We ran r2SCAN+D3 on trigonal Zr13Te18 (space group P-31m) and found that its E_exf is 27.6 meV Å⁻² and its E_exf (no vdW term) is 7.4 meV Å⁻².

When trigonal TeSe2 (space group P-3m1) is calculated with r2SCAN+D4, the E_exf is 17.7 meV Å⁻² and the E_exf (no vdW term) is 6.1 meV Å⁻².